formula & space group & system & functional & WF [eV] & experiment \\
\hline
YCoC & Cmcm, orthorhombic & (021) slab & DFT-r2SCAN & 3.8 & - \\
Bi$_2$Sb$_2$Te$_3$ & R-3m, rhombohedral & (10-17) slab & r2SCAN+rVV10 & 4.2 & - \\
RuO$_2$ & Pbcn, orthorhombic & (111) slab & DFT-r2SCAN & 5.3 & RuO2 (P42/mnm): work function = 5 eV (approximate, electrode) \\
Ti$_2$V & P-3m1, trigonal & (11-20) slab & r2SCAN+D4 & 4.3 & - \\